DFT results

Compound	System	Theory	Remark	Thermochemical threshold energy at 0 K [eV]
gas-phase dissociative electron attachment e⁻ + ZrCpBr2 → ZrCpBr + Br⁻	-	r2SCAN-D4//ωB97X-D3(BJ)	not checked against measurements	1.14
gas-phase dissociative ionization e⁻ + Ru(MeCp)H → RuH⁺ + MeCp + 2 e⁻	-	PBE0-D3(BJ)//ωB97X-D3(BJ)	not checked against measurements; a ground state's spin is unsure	11.84
gas-phase dissociative electron attachment e⁻ + YCl2(NEtMe) → YCl2⁻ + NEtMe	-	PBE0-D3(BJ)//ωB97X-D3(BJ)	not checked against measurements	2.30
gas-phase dissociative electron attachment e⁻ + PH2(iPr) → PH2 + iPr⁻	-	r2SCAN-D4//ωB97X-D3(BJ)	not checked against measurements	2.92
gas-phase ion-pair formation e⁻ + Ru(PhEt)(C4H6) → Ru(PhEt)⁻ + 1,3-C4H6⁺ + e⁻	PhEt: ethylbenzene, ligand: butadiene	ωB97M-V//ωB97X-D3(BJ)	not checked against measurements	11.92
electron-impact fragmentation of TaCl₄(O₂CH) gas into the positive ion TaCl₄⁺ and the negative ion O₂CH⁻	-	ωB97M-V//ωB97X-D3(BJ)	not checked against measurements	7.97
dissociative attachment process e + TaHCl₄ → H + TaCl₄⁻ in the gas phase	-	B2GP-PLYP-D3(BJ)//ωB97X-D3(BJ)	not checked against measurements; a ground state's spin is unsure	0.70
the gas-phase dissociative ionization e⁻ + RuMeF3 → RuMeF2 + F⁺ + 2 e⁻	-	CCSD(T)//ωB97X-D3(BJ)	not checked against measurements; a ground state's spin is unsure	20.53
gas-phase ion-pair formation e⁻ + Fe(CO)3(CNMe) → Fe(CO)3⁺ + CNMe⁻ (as loosely held pieces) + e⁻	CNMe: methyl isocyanide	B2GP-PLYP-D3(BJ)//ωB97X-D3(BJ)	not checked against measurements; a ground state's spin is unsure; spin-contaminated	8.94
electron-induced dipolar dissociation of gaseous POCl₂ into O⁻ and PCl₂⁺	-	PBE0-D3(BJ)//ωB97X-D3(BJ)	not checked against measurements	12.10
dissociative attachment process e + TaF₂ → F + TaF⁻ in the gas phase	-	PBE0-D3(BJ)//ωB97X-D3(BJ)	not checked against measurements; a ground state's spin is unsure	5.95
electron-induced dipolar dissociation of gaseous PO₂F into F⁻ and PO₂⁺	-	r2SCAN-D4//ωB97X-D3(BJ)	not checked against measurements	12.62
electron-induced loss of a singly charged fluorine cation from gas-phase RuOF leaving neutral RuO and 2 free electrons	-	B2GP-PLYP-D3(BJ)//ωB97X-D3(BJ)	not checked against measurements; a ground state's spin is unsure; spin-contaminated	22.03
gas-phase dissociative electron attachment e⁻ + Mg(NH2)(NEt2) → Mg(NEt2)⁻ + NH2	-	ωB97M-V//ωB97X-D3(BJ)	not checked against measurements	2.61
gas-phase ion-pair formation e⁻ + MoO2Cl2(SMe2) → MoO2Cl2⁻ + Me2S⁺ + e⁻	-	r2SCAN-D4//ωB97X-D3(BJ)	not checked against measurements	6.56
the gas-phase dissociative ionization e⁻ + SiMe3(vinyl) → SiMe3 + C2H3⁺ + 2 e⁻	-	B2GP-PLYP-D3(BJ)//ωB97X-D3(BJ)	not checked against measurements	12.83